With LAK on r²SCAN geometries, we obtain for an In atom (bonded to 5 O at 2.09 to 2.15 Å) in amorphous InGaZnO4 of low density (5.24 g/cm³) (defect-free, quenched sample 7) (remark: such values missed their lab check, which had only other elements; a learned potential made the glass) a quadrupole coupling C_Q of ¹¹⁵In of -160 MHz.